| Compound | experimental value | Functional | Remark | Result |
|---|---|---|---|---|
| Al0.75Ga0.25Sb/InAs on InAs0.8125P0.1875(110) | - | HSE06 + spin-orbit coupling | - | conduction band offset of InAs with respect to Al0.75Ga0.25Sb -1.24 eV; valence band offset of Al0.75Ga0.25Sb with respect to InAs 0.381 eV; theoretical energy gap of Al0.75Ga0.25Sb 1.18 eV; theoretical energy gap of InAs 0.324 eV |
| BaSnO3/Ba0.5Sr0.5ZrO3 on SrZr0.5Sn0.5O3(001) | - | a dielectric-dependent hybrid + spin-orbit coupling | this method failed a lab check: barrier for electrons | conduction band offset of Ba0.5Sr0.5ZrO3 with respect to BaSnO3 2.40 eV |
| GaAsP (12.5% P)–Al0.75Ga0.25As0.875P0.125 heterointerface, coherently strained to (001)-oriented GaAs0.3125P0.6875 | - | HSE06 + spin-orbit coupling | - | conduction band offset of Al0.75Ga0.25As0.875P0.125 with respect to GaAs0.875P0.125 -0.269 eV; valence band offset of GaAs0.875P0.125 with respect to Al0.75Ga0.25As0.875P0.125 0.457 eV; theoretical energy gap of GaAs0.875P0.125 1.57 eV; theoretical energy gap of Al0.75Ga0.25As0.875P0.125 1.76 eV |
| AlAs0.1875Sb0.8125/InAs0.75P0.25 on InAs(001) | - | HSE06 + spin-orbit coupling | - | conduction band offset of InAs0.75P0.25 with respect to AlAs0.1875Sb0.8125 -1.17 eV; valence band offset of AlAs0.1875Sb0.8125 with respect to InAs0.75P0.25 0.174 eV; theoretical energy gap of AlAs0.1875Sb0.8125 1.47 eV; theoretical energy gap of InAs0.75P0.25 0.471 eV |
| Hg0.3125Cd0.25Mg0.4375S0.6875Se0.3125/Hg0.25Mg0.75Se on Hg0.25Mg0.75Se(001) | - | HSE06 + spin-orbit coupling | - | conduction band offset of Hg0.25Mg0.75Se with respect to Hg0.3125Cd0.25Mg0.4375S0.6875Se0.3125 0.284 eV; theoretical energy gap of Hg0.25Mg0.75Se 2.11 eV |
| AlP–AlAs heterointerface, coherently strained to (001)-oriented AlAs0.25P0.75 | - | HSE06 + spin-orbit coupling | - | conduction band offset of AlAs with respect to AlP 0.211 eV; valence band offset of AlP with respect to AlAs -0.613 eV; theoretical energy gap of AlP 2.15 eV; theoretical energy gap of AlAs 1.75 eV |
| InAs–AlSb heterointerface, coherently strained to (001)-oriented Al0.8125Ga0.1875Sb | the interface of AlSb with InAs: conduction band offset 1.35 eV (AlSb's edge is the higher, InAs Gamma minimum to AlSb X minima), valence band offset 0.18 eV (in size, film, strained InAs grown on AlSb, X-ray photoemission spectroscopy) | HSE06 + spin-orbit coupling | - | conduction band offset of AlSb with respect to InAs 1.46 eV; valence band offset of InAs with respect to AlSb -0.124 eV; theoretical energy gap of InAs 0.193 eV; theoretical energy gap of AlSb 1.53 eV |
| InGaP (25% In)–AlAs heterointerface, coherently strained to (001)-oriented Al0.6875Ga0.3125As | - | HSE06 + spin-orbit coupling | - | conduction band offset of AlAs with respect to In0.25Ga0.75P -0.103 eV; valence band offset of In0.25Ga0.75P with respect to AlAs 0.198 eV; theoretical energy gap of In0.25Ga0.75P 1.89 eV; theoretical energy gap of AlAs 1.99 eV |
| Al0.25Ga0.75Sb/GaAs0.125Sb0.875 on InAs(001) | - | HSE06 + spin-orbit coupling | - | conduction band offset of GaAs0.125Sb0.875 with respect to Al0.25Ga0.75Sb -0.341 eV; valence band offset of Al0.25Ga0.75Sb with respect to GaAs0.125Sb0.875 -0.0704 eV; theoretical energy gap of Al0.25Ga0.75Sb 0.898 eV; theoretical energy gap of GaAs0.125Sb0.875 0.487 eV |
| InAsP (6.25% P)–In0.625Ga0.375As0.375P0.625 heterointerface, coherently strained to (001)-oriented InAs0.5P0.5 | - | HSE06 + spin-orbit coupling | - | conduction band offset of In0.625Ga0.375As0.375P0.625 with respect to InAs0.9375P0.0625 0.328 eV; valence band offset of InAs0.9375P0.0625 with respect to In0.625Ga0.375As0.375P0.625 0.127 eV; theoretical energy gap of InAs0.9375P0.0625 0.375 eV; theoretical energy gap of In0.625Ga0.375As0.375P0.625 0.830 eV |
| β-Al0.25In0.5Ga1.25O3–β-(Al0.375Ga0.625)2O3 heterointerface, coherently strained to (010)-oriented β-Ga2O3 | - | a dielectric-dependent hybrid + spin-orbit coupling | - | conduction band offset of β-(Al0.375Ga0.625)2O3 with respect to β-Al0.25In0.5Ga1.25O3 1.10 eV; theoretical energy gap of β-Al0.25In0.5Ga1.25O3 4.58 eV; theoretical energy gap of β-(Al0.375Ga0.625)2O3 5.78 eV |
| InGaAs (31.25% In)–Al0.4375Ga0.5625As0.75Sb0.25 heterointerface, coherently strained to (001)-oriented GaAs | - | HSE06 + spin-orbit coupling | - | conduction band offset of Al0.4375Ga0.5625As0.75Sb0.25 with respect to In0.3125Ga0.6875As 0.630 eV; valence band offset of In0.3125Ga0.6875As with respect to Al0.4375Ga0.5625As0.75Sb0.25 -0.0551 eV; theoretical energy gap of In0.3125Ga0.6875As 0.878 eV; theoretical energy gap of Al0.4375Ga0.5625As0.75Sb0.25 1.45 eV |
| In0.125Al0.625Ga0.25As0.25Sb0.75–InGaSb (6.25% In) heterointerface, coherently strained to (001)-oriented Al0.8125Ga0.1875Sb | - | HSE06 + spin-orbit coupling | - | conduction band offset of In0.0625Ga0.9375Sb with respect to In0.125Al0.625Ga0.25As0.25Sb0.75 -0.409 eV; valence band offset of In0.125Al0.625Ga0.25As0.25Sb0.75 with respect to In0.0625Ga0.9375Sb -0.351 eV; theoretical energy gap of In0.125Al0.625Ga0.25As0.25Sb0.75 1.20 eV; theoretical energy gap of In0.0625Ga0.9375Sb 0.442 eV |
| InAlN (6.25% In)–AlGaN (81.25% Al) heterointerface, coherently strained to (0001)-oriented GaN | - | HSE06 + spin-orbit coupling | - | conduction band offset of Al0.8125Ga0.1875N with respect to In0.0625Al0.9375N 0.00343 eV; theoretical energy gap of In0.0625Al0.9375N 4.72 eV; theoretical energy gap of Al0.8125Ga0.1875N 4.67 eV |
| InAsP (75% P)–InAlAs (81.25% In) heterointerface, coherently strained to (001)-oriented InAs0.625P0.375 | - | HSE06 + spin-orbit coupling | - | conduction band offset of In0.8125Al0.1875As with respect to InAs0.25P0.75 -0.0960 eV; valence band offset of InAs0.25P0.75 with respect to In0.8125Al0.1875As -0.149 eV; theoretical energy gap of InAs0.25P0.75 0.956 eV; theoretical energy gap of In0.8125Al0.1875As 0.711 eV |
| β-(Al0.25Ga0.75)2O3–β-AlGaO3 heterointerface, coherently strained to (010)-oriented β-AlGaO3 | - | a dielectric-dependent hybrid + spin-orbit coupling | - | conduction band offset of β-AlGaO3 with respect to β-(Al0.25Ga0.75)2O3 0.645 eV; theoretical energy gap of β-(Al0.25Ga0.75)2O3 5.67 eV; theoretical energy gap of β-AlGaO3 6.41 eV |
| In0.75Al0.1875Ga0.0625As0.75Sb0.25–InGaSb (43.75% In) heterointerface, coherently strained to (001)-oriented GaSb | - | HSE06 + spin-orbit coupling | - | conduction band offset of In0.4375Ga0.5625Sb with respect to In0.75Al0.1875Ga0.0625As0.75Sb0.25 0.502 eV; valence band offset of In0.75Al0.1875Ga0.0625As0.75Sb0.25 with respect to In0.4375Ga0.5625Sb -0.607 eV; theoretical energy gap of In0.75Al0.1875Ga0.0625As0.75Sb0.25 0.431 eV; theoretical energy gap of In0.4375Ga0.5625Sb 0.326 eV |
| β-AlIn0.25Ga0.75O3–β-Ga2O3 heterointerface, coherently strained to (001)-oriented β-AlIn0.25Ga0.75O3 | - | a dielectric-dependent hybrid + spin-orbit coupling | - | conduction band offset of β-Ga2O3 with respect to β-AlIn0.25Ga0.75O3 -0.517 eV; theoretical energy gap of β-AlIn0.25Ga0.75O3 5.75 eV; theoretical energy gap of β-Ga2O3 5.10 eV |
| InAlSb (18.75% In)–AlSb heterointerface, coherently strained to (001)-oriented GaSb | - | HSE06 + spin-orbit coupling | - | conduction band offset of AlSb with respect to In0.1875Al0.8125Sb 0.00741 eV; valence band offset of In0.1875Al0.8125Sb with respect to AlSb 0.141 eV; theoretical energy gap of In0.1875Al0.8125Sb 1.31 eV; theoretical energy gap of AlSb 1.46 eV |
| In0.1875Al0.125Ga0.6875As–Al0.25Ga0.75As0.5625Sb0.4375 heterointerface, coherently strained to (001)-oriented GaAs | - | HSE06 + spin-orbit coupling | - | conduction band offset of Al0.25Ga0.75As0.5625Sb0.4375 with respect to In0.1875Al0.125Ga0.6875As 0.367 eV; valence band offset of In0.1875Al0.125Ga0.6875As with respect to Al0.25Ga0.75As0.5625Sb0.4375 -0.470 eV; theoretical energy gap of In0.1875Al0.125Ga0.6875As 1.23 eV; theoretical energy gap of Al0.25Ga0.75As0.5625Sb0.4375 1.13 eV |
| Al0.875Ga0.125As/In0.625Ga0.375P on GaAs(001) | - | HSE06 + spin-orbit coupling | - | conduction band offset of In0.625Ga0.375P with respect to Al0.875Ga0.125As -0.171 eV; valence band offset of Al0.875Ga0.125As with respect to In0.625Ga0.375P -0.0486 eV; theoretical energy gap of Al0.875Ga0.125As 1.96 eV; theoretical energy gap of In0.625Ga0.375P 1.75 eV |
| In0.625Ga0.375As0.9375P0.0625–AlGaSb (87.5% Al) heterointerface, coherently strained to (001)-oriented GaSb | - | HSE06 + spin-orbit coupling | - | conduction band offset of Al0.875Ga0.125Sb with respect to In0.625Ga0.375As0.9375P0.0625 1.29 eV; valence band offset of In0.625Ga0.375As0.9375P0.0625 with respect to Al0.875Ga0.125Sb -0.0771 eV; theoretical energy gap of In0.625Ga0.375As0.9375P0.0625 0.180 eV; theoretical energy gap of Al0.875Ga0.125Sb 1.39 eV |
| GaN/AlN on Al0.625Ga0.375N(0001) | the interface of GaN with AlN: conduction band offset 2.05 eV (in size, along [0001]) | HSE06 + spin-orbit coupling | - | conduction band offset of AlN with respect to GaN 1.40 eV; theoretical energy gap of GaN 3.29 eV; theoretical energy gap of AlN 5.43 eV |
| InGaAs (6.25% In)–GaAsSb (6.25% Sb) heterointerface, coherently strained to (001)-oriented GaAs | - | HSE06 + spin-orbit coupling | - | conduction band offset of GaAs0.9375Sb0.0625 with respect to In0.0625Ga0.9375As 0.0253 eV; valence band offset of In0.0625Ga0.9375As with respect to GaAs0.9375Sb0.0625 -0.0834 eV; theoretical energy gap of In0.0625Ga0.9375As 1.19 eV; theoretical energy gap of GaAs0.9375Sb0.0625 1.13 eV |